Simulation summary

Task: estimate the rMS-RPBEl result for Sn2In2Te5 [P-3m1] (P-3m1 order with 29% unlike pairs).
Answer: computed energy gap 0.00 eV

Task: estimate the vdW-DF3-opt1 result for Cs2InH5 [P4/mmm].
Answer: computed energy gap 1.43 eV

Task: estimate the SG4 result for Ni5Al3 [Cmmm].
Answer: computed energy gap 0.00 eV

Q: What does HSE06 give for orthorhombic SrAg2SnS4 [I222] (under uniaxial strain of -2.4% in the [010] direction, other dimensions fixed)?
A: The computed energy gap is 1.14 eV.

Q: What does AM05 give for orthorhombic CsRbLi4As2 [Pmm2]?
A: The computed energy gap is 0.73 eV.

Task: estimate the HSE06 result for orthorhombic MgGa2O4 (magnesium gallate) [Pnma] (+2.25% shear deformation between [100] and [010]).
Answer: computed energy gap 4.83 eV

Q: What does GW (G0W0@r2SCAN) give for triclinic ZnIn3AsTe4 [P1] (P1 ordering, 50% unlike pairs)?
A: The computed energy gap is 1.53 eV.

Q: What does r²SCAN give for tetragonal Cd5S4Se [I4/m] (under uniaxial strain of +2% in the [001] direction, other dimensions fixed)?
A: The computed energy gap is 0.47 eV.

Q: What does DD-PBE0 give for orthorhombic CTe2 (carbon ditelluride) [Pbcn]?
A: The computed energy gap is 1.87 eV.

Task: estimate the HISS result for TaNbNi2Si2 [Pmn21] (at 16 GPa).
Answer: computed energy gap 0.00 eV

Task: estimate the HSE06 result for Fr3K2AgSbP [R3m].
Answer: computed energy gap 1.27 eV

Q: What does r²SCAN give for monoclinic Pb2CuWO6 [C2/m] (remark: doubtful: the gap is so narrow that the bands may be crossed or inverted)?
A: The computed energy gap is 0.12 eV.

Q: What does TASK give for trigonal Ti4S5Se2Te [P3m1]?
A: The computed energy gap is 0.00 eV.

Q: What does GW (G0W0@PBEsol) give for monoclinic TiSi2O6 [C2] (+5.4% shear deformation between [001] and [010])?
A: The computed energy gap is 7.30 eV.

Q: What does HSE06 give for rhombohedral TlGaF6 [R-3] (+3% (0001) biaxial strain, out-of-plane dimension fixed)?
A: The computed energy gap is 4.79 eV.

Task: estimate the HSE06 result for SrSiF6 [R-3] (remark: doubtful: it relaxed to a cell whose proportions differ from the given one's by over 8%).
Answer: computed energy gap 9.53 eV